DFT results

| compound | symmetry | functional | average distance from I to its 4 nearest neighbors [Å] |
|---|---|---|---|
| triclinic NaSr2InI4Br2 | No. 1 | DFT (r2SCAN) | 3.335 |